Calculated properties

AM05 gives rhombohedral Fe4GeSi3 (R3) (remark: doubtful: it includes the strain energy of another functional's geometry) a ΔEf of -0.55 eV per atom.
In the lab, SiC (phase not stated) shows a formation enthalpy of -65.3 kJ/mol (298 K). PET-OMAD-S (machine-learned potential) predicts that wurtzite carborundum has a ΔEf of -0.27 eV per atom.
PET-OMat-S (machine-learned potential) predicts that rhombohedral HfWC2 (R-3m) has a ΔEf of -0.48 eV per atom.
PBE gives tetragonal Sr2NbSnO6 (I4/m) (remark: doubtful: it includes the strain energy of another functional's geometry) a ΔEf of -2.52 eV per atom.